Computed values

HSE06 on r²SCAN geometries gives an O atom (bonded to 3 In; 3.32 Å from the defect) at interstitial H (charge -1; as H on metal; nearest metals Ga at 1.6 Å, In at 2.9 Å, Zn at 2.9 Å, In at 3.1 Å and Zn at 3.1 Å) in a-InGaZnO4 at a low density of 4.75 g/cm³ (remark: such values missed their lab check; a learned potential made the glass; the structure isn't a minimum in HSE06; usually not the lowest form at this charge; includes a lasting rearrangement of the glass) a ¹⁷O quadrupolar coupling constant C_Q of 3.12 MHz.